Computed values

## W$_6$Fe$_7$ μ phase
r²SCAN results
shear modulus G: 111 GPa
modulus of elasticity in tension: 286 GPa

## alpha-Gd$_2$Mo$_3$O$_{12}$
Meep, on r²SCAN+U with the gap of HSE06 results
wire-grid polarisation extinction ratio for 365 nm light: 0.1 dB
transmission of the wire grid at 365 nm: 96 %